First-principles data

r2SCAN, with a core hole gives Al2IrO6 in P42/mnm (element: Ir) an average Ir 4f7/2 binding energy (core-hole method) of 62.10 eV and a largest Ir 4f7/2 core-level shift between any two sites of 0.00 eV.